Calculated properties

Compound & System & Method & Remark & Result \\
\hline
CH$_{3}$CH(CH$_{3}$)NH* on Al/Ni-terminated NiAl(110) & - & rev-vdW-DF2 & this method missed its lab check & formation energy relative to CH$_{4}$(g), NH$_{3}$(g) and H$_{2}$(g) 1.38 eV \\
Si(CH$_{3}$)(N(C(CH$_{3}$)(NCH$_{3}$))(CH$_{3}$)) adsorbate on a Co(0001) slab & - & optB88-vdW//rev-vdW-DF2 & the same calculation in rev-vdW-DF2 missed its lab check & formation energy relative to CH$_{4}$(g), NH$_{3}$(g), SiH$_{4}$(g) and H$_{2}$(g) 2.29 eV \\
ZnCl/W(110) & - & rev-vdW-DF2 & this method missed its lab check & E$_{f}$ [reference phases: Zn(s), HCl(g), H$_{2}$(g)] -1.86 eV \\
Nb adatom on Si-terminated NbSi$_{2}$(10$\bar{1}$2) & - & r2SCAN+rVV10//rev-vdW-DF2 & the same calculation in rev-vdW-DF2 missed its lab check; the surface itself rearranges & formation energy with respect to Nb(s) -0.05 eV \\
CH$_{2}$C(CH)CH$_{2}$/Ru(10$\bar{1}$5) & - & r2SCAN+rVV10//rev-vdW-DF2 & the same calculation in rev-vdW-DF2 missed its lab check & formation energy relative to CH$_{4}$(g) and H$_{2}$(g) 2.43 eV \\
chlorine interstitial (Cl_i) in low-density amorphous InGaZnO$_{4}$, density 5.53 g/cc & at a site where it rests at charge -1 as a chloride ion, with Cl bonded to Zn at 2.30 Å, Zn at 2.51 Å, In at 2.77 Å, Fermi level at the conduction band minimum, against ½Cl2 & r²SCAN & a learned potential made the glass; not checked against measurements; one site in one model & defect formation energy, q = -1 -0.62 eV \\
Al(C$_{2}$H$_{5}$)F* on Al/Ir-terminated IrAl(110) & - & optB88-vdW//rev-vdW-DF2 & the same calculation in rev-vdW-DF2 missed its lab check & formation energy taking Al(s), CH$_{4}$(g), HF(g) and H$_{2}$(g) as the reference states -2.29 eV \\
SiH$_{3}$SiH$_{2}$/Mo(110) & - & optB88-vdW//rev-vdW-DF2 & the same calculation in rev-vdW-DF2 missed its lab check & formation energy relative to SiH$_{4}$(g) and H$_{2}$(g) -2.10 eV \\